First-principles data

Formula, Space group, System, Theory, Result
SrBeSi2N4, R3, -, r2SCAN meta-GGA, average volume per atom 12.0 Å3/atom
LaO(O₂), "Cmcm, orthorhombic", -, r2SCAN meta-GGA, enthalpy of formation -2.30 eV/atom
barium europium silicide (BaEuSi₄), "P3̄m1, trigonal", -, r2SCAN meta-GGA, enthalpy of formation -0.47 eV/atom
CuSi₂P₃, "Cc, monoclinic", no spin, r2SCAN meta-GGA, ρ_calc 3.30 g cm⁻³; E_coh 4.17 eV/atom
LuWO₄Cl, "P1̄, triclinic", -, HSE06 hybrid DFT, computed smallest valence-to-conduction band separation at the same k-point 5.06 eV
intermetallic NaMg₂TlBi₂, "P4mm, tetragonal", -, r²SCAN+rVV10, ρ_calc 6.47 g cm⁻³; energy relative to competing phases 9 meV/atom; E_coh 2.38 eV/atom
intermetallic Rh₃TlPb₂, "P6/mmm, hexagonal", -, r2SCAN meta-GGA, magnetization M 0.00 μB per atom
lithium manganese carbide (Li₃MnC), "P3m1, trigonal", -, r2SCAN meta-GGA, computed band gap E_g 0.00 eV